DFT results

When the nitrogen-fluorine pair (NO–FO) in sapphire (aluminium oxide) (charge +1, spin 1/2, about C1 symmetry, nucleus: Al with 5 O at 1.87 to 1.99 Å and 1 N at 1.93 Å, 1.93 Å from the atom with the most spin) is calculated with r2SCAN on HSE06 geometries, the e²qQ/h of ²⁷Al is -3.53 MHz and the integrated spin magnetization in the atom's Voronoi volume is 0.003 electrons. When the vacancy-gallium pair (VN–GaAl) in wurtzite aluminum nitride (space group P63mc) (charge +2, spin 1/2, about Cs symmetry, nucleus: Al with 3 N at 1.83 to 1.84 Å, 3.39 Å from the atom with the most spin, mean of 2 alike) is calculated with hybrid DFT (HSE06), the e²qQ/h of ²⁷Al is 24.9 MHz, the quadrupole asymmetry parameter is 0.11, the integrated spin magnetization in the atom's Voronoi volume is 0.185 electrons, the net s-electron spin within the atom's projector augmented-wave sphere is 0.005 electrons, the atomic p spin population ρp (PAW sphere) is 0.024 electrons and the d contribution to the site's PAW-sphere spin magnetisation is 0.006 electrons.